DFT results

Crystal, Symmetry, System, Method, Calculated band gap Eg [eV], experiment
In6N5As, P31m, -, HSE12, 0.6, -
ZnIn2Se4, P3m1, -, sX-LDA, 0.5, "ZnIn2Se4 (thiogallate, I-4): band gap = 1.74 eV (300 K, indirect, optical)"
SrMgTiPt2, "I-4m2, #119", -, hybrid DFT (HSE06), 0.0, -
Ga2GeSe, "I-42d, #122", -, evGW0@PBEsol, 1.2, -
Fe4Co3Ni, "Pmmm, #47", -, DFT (r2SCAN), 0.0, -
In2GaAs2Sb, C2/m, -, hybrid DFT (HSE06), 0.0, -
(010)-oriented orthorhombic-II HfO2 surface, -, 4.9 Å film, hybrid DFT (HSE06), 6.2, bulk HfO2 (phase not stated): band gap = 5.8 eV (approximate)
SrBe2P2, I4/mmm, -, hybrid DFT (HSE06), 1.3, -
Cs2RuF2I2Br2, "Fmmm, #69", -, DFT (PBEsol), 0.2, -
CuBSSe, "I2_12_12_1, #24", -, hybrid DFT (HSE06), 2.6, -
CoPtNi3, R3m, "(11-20) surface, 7.7 Å film", HSEsol, 0.0, -
YF3, "P-3c1, #165", -, DFT (r2SCAN), 8.5, -
Tl5In3C6, "Pm, #6", -, DFT (PBEsol), 0.0, -
Rh4InSn6, "I-42m, #121", -, vdW-DF2, 0.0, -
GaNbO4, "Pnc2, #30", -, LAK, 3.8, -
(001)-oriented HfGaAl surface, "P4/nmm, #129", 14.0 Å film, hybrid DFT (HSE06), 0.0, -